Formula, Symmetry, Case, Functional, Lowest optical phonon at the zone centre (negative if imaginary) [cm⁻¹]
Al2NP, #115, +2.4% biaxial strain in the (110) plane, r2SCAN, 215.8
ordered In0.5Ga0.5N, #115, "+1% biaxial strain in the (001) plane, other dimensions held", PET-OMAD-S (machine-learned potential), 142.2
hexagonal close-packed rhenium, -, -0.75% biaxial strain in the (0001) plane, PET-OMAD-S (machine-learned potential), 115.8
ordered Hf0.75Zr0.25Se2, #111, -, PBEsol, -28.83
ordered Ge0.75Si0.25, #187, "+2% uniaxial strain along [0001], other dimensions held", PBEsol, 50.97
AlGaInN3, #156, -, PET-OMat-S (machine-learned potential), 112.4
AgNi, #166, -, EAM (force field), 94.12
In3N4Zr, #221, -, LDA, 119.1